crystal, symmetry, theory, formation energy [eV per atom]
ordered Sn0.5Ge0.5S2, "Pc, monoclinic", r²SCAN, -0.42
In4AsBi3, "Pmm2, orthorhombic", SevenNet-l3i5 (machine-learned potential), -0.02
In2CS, "I-42d, tetragonal", OFR2, -0.01
FeGa2, "Pmmm, orthorhombic", GGA-PBEsol, -0.23